Calculated properties

- CClAs (I4mm): HSE06+D3 density 1.831 g/cm³, mean distance to the nearest neighbour 1.631 Å, lattice constant a 5.544 Å, lattice constant c 7.224 Å, mean distance from the As site to its first shell of neighbours 1.655 Å
- RuAgF6 (P-31c), at 20 GPa: HSE06 hybrid DFT lattice constant a 4.808 Å, lattice constant c 8.862 Å, density 6.044 g/cm³, mean distance to the nearest neighbour 1.886 Å, shortest distance from F to its first shell of neighbours 1.832 Å, longest distance from F to its first shell of neighbours 1.832 Å